Simulation summary

Calculations on substitutional B on an Si site at the coincidence interface between Pnma NiSi(010) and bilayer graphene (solute on the most compressed Si site, 1.13 nm² per solute atom, 4:21 surface-cell match, 12.6° rotation, graphene strain 2.4% and 1%) with r2SCAN+rVV10 (remark: not checked against measurements; an idealized interface, with no sites tried inside the graphene) yield an E_seg relative to a substitutional site in bulk NiSi (negative if bound) of -0.24 eV.
With DFT-r2SCAN, we obtain for Co on the Ni site at the (011) twin boundary in MnP-type NiSi (0.66 nm² per solute atom) (remark: not checked against measurements) an energy change on moving the solute from a substitutional site in bulk NiSi to the most stable segregation site of -0.02 eV.
Calculations on substitutional Cl on an Si site at the coincidence interface between Pnma NiSi(010) and Ta-terminated WC-type TaN(0001) (solute replacing Si, d = 1.0 Å from the interface plane, solute density 1/1.42 nm⁻², coincidence cell 5:19, twist 7.4°, ε(TaN) = 3.5%, -3%) with DFT-r2SCAN (remark: not checked against measurements; an idealized interface, with no sites tried inside the TaN) yield an E_seg relative to a substitutional site in bulk NiSi (negative if bound) of -0.59 eV.